First-principles data

formula & method & C–C distance at the transition state (breaking bond) [Å] & imaginary frequency of the transition state (magnitude, rigid slab) [cm⁻¹] & Bader charge on the adsorbate in the transition state (net) [e] & ZPE correction to the forward barrier [eV] \\
\hline
the reaction C2H4* → 2 CH2* on Ru(10-11) & rev-vdW-DF2 & 2.02 & 434 & -0.55 & -0.09 \\